DFT results

PBEsol run on H-saturated Si(100)-2×1 (two H per dimer, one on each Si), band of the Si-H stretch of SiH bonded to three Si (the 2nd highest in wavenumber of 3 such; 2 modes per cell) at the reacting site after the step Si-H* + Ir(acac)3 → Si-Ir(acac)2* + Hacac, simulation cell of 1.2 nm² (remark: the product may have lower forms) finished: harmonic wavenumber (intensity-weighted mean) = 2128 cm-1
RPBE//rev-vdW-DF2 run on SiHI2 on Si-terminated TaSi2(10-12) with a preadsorbed CH3O density of 7.9 × 10¹⁴ cm⁻², A = 1.53 nm² (remark: the same calculation in rev-vdW-DF2 missed its lab check on clean surfaces; the surface itself rearranges; the layer rearranges into a lower form than its reference; the search may have missed a lower arrangement of the layer; may include a further rebuilding of the surface) finished: formation energy (against HI(g), SiH4(g) and H2(g)) = 0.55 eV
r2SCAN run on amorphous In-Ga-Zn-O (In:Ga:Zn = 3:2:1), H atom (of a hydroxyl; nearest O at 0.993 and 1.73 Å; its O has Zn at 2.04 Å (which has 5 O), Zn at 2.15 Å (3 O), In at 2.51 Å (6 O)) at interstitial H (charge -1; as a hydroxyl; nearest metals Zn at 2.2 Å, Zn at 2.4 Å, Zn at 2.5 Å, In at 3.0 Å and In at 3.1 Å) (remark: such values missed their lab check, which had only other elements; a learned potential made the glass; the structure isn't a minimum in HSE06; it may ionize in a larger cell; metals trap two of the electrons, and in HSE06 such forms are almost never as stable as charge +1) finished: quadrupole coupling C_Q of ²H = 0.216 MHz, field-gradient asymmetry η = 0.08
LDA run on perovskite cell of 8 BaTiO3 units with co-substitution of 1 Ti by Ta and 1 O by N, most stable configuration found, fully relaxed cell, monoclinic Cm, pseudocubic a ≤ b ≤ c, monodomain, constant strain, T = 0 K (remark: the same calculation in r2SCAN+rVV10 missed its lab check; seems to include a switch that may be irreversible; the cell is polar, so this may be a frozen ferroelectric's response) finished: permittivity between fields of ±1 MV/cm (along b) = 222, polarization induced by 1 MV/cm (along b, in the stiffer sense) = 5.71 μC/cm², energy density stored at 1 MV/cm (along b, in the stiffer sense) = 2.65 J/cm³, polarization induced by 1 MV/cm (along b, in the softer sense) = 33.48 μC/cm², energy density stored at 1 MV/cm (along b, in the softer sense) = 3.92 J/cm³
PBE0-D3(BJ)/SMD//B3LYP-D4 run on Zr-N scission by HCl at an oxidized Zr nitride surface (aqueous, cluster model Zr(OH)3-NH2), explicit solvation by 3 extra waters, 1 molar etchant in preassociated form, bond from metal to entering group formed first (remark: this method missed its lab check; the metal has fewer neighbors than in many solids, so may react far more easily than its film; the metal may hold too few waters; ωB97M-V's barriers on metals are below measured ones) finished: log10 of the Eyring rate per bond in s⁻¹ (25 °C, 1 mol/L of preassociated etchant) = 3.0
DD-RSH-CAM run on Al2SbAs (P-4m2), Br on As's site, an ordered alloy (remark: a further charge may be stable) finished: highest stable charge = 2 e, lowest stable charge = 0.00 e
PBEsol run on β-Si3N4(0001) with 6.0 NH2/nm² and 6.0 NH/nm², band of the rock of NH2 bonded to Si (one mode per cell) at the reacting site after the step N-H* + SiMe3Cl → N-SiMe3* + HCl, simulation cell of 1.5 nm² (remark: not checked against measurements; the product may have lower forms) finished: infrared intensity (per cell, field normal to the surface) = 3.6 km/mol
rev-vdW-DF2 run on Ni(tmeda)Cl2(ads) + Al(ads) → Ni(tmeda)Cl(ads) + AlCl(ads) on Ni(111), tmeda: tetramethylethylenediamine (remark: this method missed its lab check; no saddle was found on the path; further bonds break past the saddle) finished: energy of the proposed path's top above the separately adsorbed reactants = 0.05 eV